Simulation summary

| Compound | Space group | System | Method | Result | measured |
|---|---|---|---|---|---|
| beta-silicon nitride | - | input structure in space group P63/m | HSE06@PBE | theoretical bandgap 5.8 eV | Si3N4 (amorphous): band gap 5.0 eV (298 K) |
| Sc2GaAlO6 | R3 | - | MACE-MPA-0+D3(BJ) (machine-learned potential) | lowest optical phonon frequency at Γ (imaginary shown as negative) 193.6 cm^-1 | - |
| scheelite-type yttrium chromate(V) | - | biaxially strained by +2% in the (001) plane, cell otherwise fixed | PBE | magnetic moment 0.2 Bohr magnetons per atom | - |
| Sn3Si3CGe5 | P3m1 | - | LDA | formation energy per atom 0.3 eV atom⁻¹ | - |